According to r2SCAN+rVV10, SrNiSn2Ge (I4mm) has an average volume per atom of 22 A^3/atom.
At the DFT-LDA level, PtAg<sub>3</sub> (Pm-3m) (+2% biaxial strain in the (111) plane) shows an average DOS within approximately ±0.2 eV of the Fermi level of 0.303 states/eV per atom, an E(ε) − E(0) of 8.861 meV atom⁻¹ and an average in-plane normal stress (+ tensile, − compressive) of 4.589 GPa.
According to GGA-PBEsol, Pt<sub>5</sub>RuGe<sub>2</sub>Si (Amm2) (remark: without LO-TO splitting) has a highest Γ-point phonon frequency of 346 cm⁻¹.
At the vdW-DF-cx level, BaRh<sub>6</sub>Si<sub>4</sub> (P-6m2) shows an average volume per atom of 15 A^3/atom.
At the GGA-PBEsol level, TiTaWAl (Pmmm) shows a VRH Poisson's ratio of 0.349, a longitudinal wave speed c<sub>L</sub> in a polycrystal of 4.869 km/s, a polycrystalline shear wave velocity of 2.344 km/s and a θ<sub>D</sub> from the mean sound velocity of 311.2 K.
At the r²SCAN level, NbLiCu<sub>4</sub> (F-43m) shows a ρ<sub>calc</sub> of 7.478 g/cm3, a mean distance to the closest neighbouring atom of 2.538 angstrom, a cell parameter a of 6.800 angstrom and a ⟨d⟩ from the Li site to its 16 NNs of 2.850 angstrom.
At the PET-OMAD-S (machine-learned potential) level, Zr<sub>2</sub>Ta<sub>2</sub>Au (I4/mmm) shows a C<sub>44</sub> of 63.53 GPa, a VRH Poisson's ratio of 0.353, a longitudinal wave speed c<sub>L</sub> in a polycrystal of 3.947 km/s, a polycrystalline shear wave velocity of 1.880 km/s and a θ<sub>D</sub> from the mean sound velocity of 235.6 K.
At the GGA-PBEsol level, Ge<sub>2</sub>STe (Cm) (+1.5% biaxial strain in the (100) plane) shows a cell parameter a of 7.053 angstrom, a unit-cell edge length b of 4.040 angstrom, a lattice parameter c of 6.901 angstrom, a ρ<sub>calc</sub> of 5.481 g/cm3, a mean distance to the closest neighbouring atom of 2.598 angstrom and a smallest first-neighbour distance of germanium of 2.487 angstrom.
According to r²SCAN, Rb<sub>3</sub>TeF (Pm-3m) (+3% biaxial strain in the (001) plane, other dimensions held) (remark: without LO-TO splitting) has a highest Γ-point phonon frequency of 189 cm⁻¹.
According to HSE, Sr<sub>2</sub>STe (R3m) has a computed direct gap E<sub>g</sub>,dir of 2.978 eV.
According to r²SCAN, KBr<sub>2</sub> (C2/m) (+3% biaxial strain in the (100) plane) (remark: without LO-TO splitting) has a highest Γ-point phonon frequency of 199 cm⁻¹.
According to MACE-MPA-0 (machine-learned potential), In<sub>4</sub>Al<sub>3</sub>N<sub>2</sub>Sb<sub>5</sub> (R3m) has a formation energy per atom of 0.1 eV/atom.